Computed values

HSE06 ΔSCF on r2SCAN+rVV10 geometries predicts that a surface Zr atom (bonded to 6 O, and to N of the adsorbate; 1.5 Å below the adsorbate-free surface's top heavy atom) beside the adsorbed product of the step O-Hf(NMe2)3* + H2O → O-Hf(NMe2)2(OH)* + HNMe2 (earlier: Hf(NMe2)4 binds at O-H and loses NMe2 as HNMe2) on hydroxylated monoclinic ZrO2(-111), with 4.5 bridging OH per nm² (coverage 0.75 per nm²) (remark: its lab check passed, but had no case like this; its calibration, in a metal, may not carry over; the product may have lower forms; less sure for a transition metal in a compound) has a core-level Zr 3d5/2 binding energy (from the vacuum level of the adsorbate-free surface, calibrated to one measured line) of 186.06 eV. HSE06 ΔSCF on r2SCAN+rVV10 geometries predicts that a Zr atom (in C6H18N3Zr; bonded to 3 N, and to 4 O of the surface) of the adsorbed product of the step O-H* + Zr(NMe2)4 → O-Zr(NMe2)3* + HNMe2 on hydroxylated β-Ga2O3(010) (5.8 terminal OH/nm², 5.8 bridging OH/nm²) (0.73 nm⁻² coverage) (remark: its lab check passed, but had no case like this; its calibration, in a metal, may not carry over; the product may have lower forms; less sure for a transition metal in a compound) has a core-level Zr 3d5/2 binding energy (from the vacuum level of the adsorbate-free surface, calibrated to one measured line) of 185.69 eV. r2SCAN ΔSCF on r2SCAN+rVV10 geometries predicts that a Zr atom (in C6H17N2OZr; bonded to 2 N and O, and to 2 O of the surface) of the adsorbed product of the step O-Zr(NEtMe)3* + H2O → O-Zr(NEtMe)2(OH)* + HNEtMe (earlier: Zr(NEtMe)4 binds at O-H and loses NEtMe as HNEtMe) on hydroxylated hexagonal La2O3(0001), with 10.0 OH per nm² (coverage 0.83 per nm²) (remark: its lab check passed, but had no case like this; one of several forms of this termination; the surface is metastable, as it has a lower form; its calibration, in a metal, may not carry over; the product may have lower forms; a little less sure, as it converged slowly; less sure for a transition metal in a compound) has a core-level Zr 3d5/2 binding energy (from the vacuum level of the adsorbate-free surface, calibrated to one measured line) of 184.42 eV. PBEsol ΔSCF on r2SCAN+rVV10 geometries gives a Zr atom (in C9H17N2Zr; bonded to H, 2 N and 6 C, and to 3 O of the surface) of the adsorbed product of the step O-H* + ZrCp(NMe2)3 → O-Zr(C5H5)(NMe2)2* + HNMe2 on hydroxylated monoclinic HfO2(001), with 7.6 bridging OH per nm² (coverage 0.95 per nm²) (remark: its lab check passed, but had no case like this; its calibration, in a metal, may not carry over; the product may have lower forms; less sure for a transition metal in a compound) a core-level Zr 3d5/2 binding energy (from the vacuum level of the adsorbate-free surface, calibrated to one measured line) of 186.15 eV. HSE06 ΔSCF on r2SCAN+rVV10 geometries predicts that a Zr atom (in C9H17N2Zr; bonded to 2 N and 5 C, and to O of the surface) of the adsorbed product of the step O-H* + ZrCp(NMe2)3 → O-Zr(C5H5)(NMe2)2* + HNMe2 on (111) facet of In2O3 in the bixbyite structure, hydroxylated to 3.4 bridging OH per nm² (0.56 nm⁻² coverage) (remark: its lab check passed, but had no case like this; its calibration, in a metal, may not carry over; the product may have lower forms; less sure for a transition metal in a compound) has a core-level Zr 3d5/2 binding energy (from the vacuum level of the adsorbate-free surface, calibrated to one measured line) of 185.39 eV.